formula	space group	method	result
Mg<sub>6</sub>CoMnO<sub>8</sub>	P4/mmm	r2SCAN+U shifted to the HSE06 gap	refractive index at 589 nm (across c) 1.82; refractive index at 589 nm (along c) 1.84
Pb<sub>2</sub>MnO<sub>2</sub>Cl<sub>2</sub>	C2/m	r2SCAN+U+rVV10 shifted to the HSE06 gap	refractive index at 589 nm (nearly perpendicular to the ab plane) 2.19; refractive index at 589 nm (at 3° from a) 2.23; refractive index at 589 nm (along b) 2.25
BaLa2Cr2TiO9	Cmmm	r2SCAN+U shifted to the HSE06 gap	refractive index at 589 nm (along a) 2.33; refractive index at 589 nm (along b) 2.35; refractive index at 589 nm (along c) 2.31
Tl<sub>2</sub>AcMnO<sub>6</sub>	P1	r2SCAN shifted to the HSE06 gap	refractive index at 589 nm (at 64° from b) 2.28; refractive index at 589 nm (at 43° from a) 2.48; refractive index at 589 nm (at 26° from b) 2.51
K<sub>2</sub>Cu<sub>2</sub>ThTe<sub>4</sub>	C2/m	r2SCAN+rVV10 shifted to the HSE06 gap	refractive index at 589 nm (nearly perpendicular to the ab plane) 2.87; refractive index at 589 nm (along b) 3.30; refractive index at 589 nm (at 8° from a) 3.43
C<sub>2</sub>H<sub>12</sub>N<sub>2</sub>O<sub>7</sub>P<sub>2</sub>	P-1	r2SCAN+rVV10 shifted to the HSE06 gap	refractive index at 589 nm (at 34° from a) 1.54; refractive index at 589 nm (at 31° from b) 1.54; refractive index at 589 nm (at 28° from c) 1.57
CaHfIrO6	P-31c	r2SCAN shifted to the HSE06 gap	refractive index at 589 nm (across c) 3.11; refractive index at 589 nm (along c) 2.66
InAlS<sub>2</sub>	C2/m	r2SCAN+rVV10 shifted to the HSE06 gap	refractive index at 589 nm (along b) 2.56; refractive index at 589 nm (along c) 2.79; refractive index at 589 nm (perpendicular to the bc plane) 3.23
CaCo3O(PO4)3	P21/m	r2SCAN+U shifted to the HSE06 gap	refractive index at 589 nm (at 10° from c) 2.02; refractive index at 589 nm (along b) 2.18; refractive index at 589 nm (at 20° from a) 2.22
BaPdThSe<sub>3</sub>	Cmcm	r2SCAN+rVV10 shifted to the HSE06 gap	refractive index at 589 nm (along a) 3.31; refractive index at 589 nm (along b) 3.20; refractive index at 589 nm (along c) 3.34
C2H4N6O4	P-1	r2SCAN+rVV10 shifted to the HSE06 gap	refractive index at 589 nm (at 14° from a) 1.58; refractive index at 589 nm (nearly perpendicular to the ab plane) 1.92; refractive index at 589 nm (at 39° from b) 2.00
NpOF<sub>3</sub>	C2/m	r2SCAN+rVV10 shifted to the HSE06 gap	refractive index at 589 nm (along c) 1.62; refractive index at 589 nm (along b) 1.68; refractive index at 589 nm (perpendicular to the bc plane) 1.98
RbPuO<sub>4</sub>	P2<sub>1</sub>/c	r2SCAN shifted to the HSE06 gap	refractive index at 589 nm (at 24° from a) 2.09; refractive index at 589 nm (along b) 2.18; refractive index at 589 nm (at 25° from c) 2.22
Li<sub>4</sub>Mn(BO<sub>3</sub>)<sub>2</sub>	Pnnm	r2SCAN+U shifted to the HSE06 gap	refractive index at 589 nm (along a) 1.69; refractive index at 589 nm (along b) 1.67; refractive index at 589 nm (along c) 1.62
KNaAg<sub>2</sub>I<sub>4</sub>	I222	r2SCAN+rVV10 shifted to the HSE06 gap	refractive index at 589 nm (along a) 2.18; refractive index at 589 nm (along b) 2.14; refractive index at 589 nm (along c) 1.99
La<sub>4</sub>Au<sub>2</sub>O<sub>9</sub>	Pbcn	r2SCAN shifted to the HSE06 gap	refractive index at 589 nm (along a) 2.29; refractive index at 589 nm (along b) 2.06; refractive index at 589 nm (along c) 2.28